Computed values

[DFT-r2SCAN] ordered CaMg0.5Zn1.5Ag2 (P-4m2): abs. cross section per particle volume (small sphere in water, 400–700 nm) = 26 μm²/μm³, abs. cross section per particle volume (small sphere in water, 700–1350 nm) = 2.2 μm²/μm³
[DFT-HSE06] Sr2AlZrO6 (Fm-3m): magnitude of the largest O magnetic moment within atomic spheres = 0.17 Bohr magnetons
[DFT-r2SCAN] K2EuNb6F18 (R-3): niobium 4d occupation number per atom = 3.2, centre of gravity of the occupied Nb 4d states with respect to the top of the valence band = -4.79 eV, fluorine 2p occupation number per atom = 5.6, centre of gravity of the occupied F 2p states with respect to the top of the valence band = -8.06 eV
[r2SCAN+rVV10] C20H40CoN4O12 (P-1): volume = 8.6 Å³ per atom